DFT results

We ran HSE06 on Cl as an interstitial at the interface of ScSi(010) on Si(001) (1.69×10¹⁴ per cm²) (remark: another sort of site lies lower; a lone dopant may differ; an idealized interface; the same calculation in r2SCAN failed its lab check) and found that its partition energy (inside ScSi less inside Si) is -1.70 eV.
When Fdd2 PdF<sub>4</sub>(100)/I4<sub>1</sub>22 CdAs<sub>2</sub>(100) is calculated with r2SCAN+rVV10 with HSE06 band edges, the valence offset (film less substrate) is -1.93 eV and the conduction offset (film less substrate) is 0.12 eV.
We ran r²SCAN on Sn in place of Si at the interface of C49-TiSi2(010) on Si(001) (0.84×10¹⁴ per cm²) (remark: the contact is strongly strained; an idealized interface; this method failed its lab check) and found that its segregation energy (from the interior of Si) is -0.28 eV and its segregation energy (from the interior of C49-TiSi2) is -1.52 eV.
We ran r2SCAN+rVV10 with HSE06 band edges on Pm-3m Rb<sub>3</sub>AuO(110)/Cmcm Sr<sub>2</sub>Ta<sub>2</sub>O<sub>7</sub>(010) and found that its valence offset (film less substrate) is 3.37 eV and its conduction offset (film less substrate) is -0.01 eV.
When crystalline Ni<sub>3</sub>Tc on a-HfO<sub>2</sub>, with 4.5 interfacial O atoms per nm² is calculated with r²SCAN (remark: a learned potential made the glass), the work function of the parted electrode is 5.793 eV and the unrelaxed work of separation is 2.528 J/m².
We ran r2SCAN with HSE06 band edges on crystalline Zr3NbC4 on amorphous ZrO2 with 7 O/nm² between them (remark: a learned potential made the glass; doubtful) and found that its hole barrier is 4.075 eV.
When the a-Ta<sub>0.6</sub>Si<sub>0.4</sub>O<sub>1.67</sub>N<sub>0.42</sub>/GaN interface is calculated with r2SCAN with hybrid band edges (remark: a learned potential made the glass), the hole barrier is 0.525 eV.
We ran HSE06 on antimony substituted for phosphorus at the interface of In<sub>0.5</sub>Al<sub>0.5</sub>P grown on In<sub>0.5</sub>Ga<sub>0.5</sub>P(001) (1.55×10¹⁴ atoms/cm²) and found that its segregation energy (from the interior of In0.5Ga0.5P) is 0.00 eV, its segregation energy (from the interior of In0.5Al0.5P) is -0.17 eV, its partition energy (inside In0.5Al0.5P less inside In0.5Ga0.5P) is 0.17 eV and its shift of the band offsets (In0.5Al0.5P less In0.5Ga0.5P) is 0.00 eV.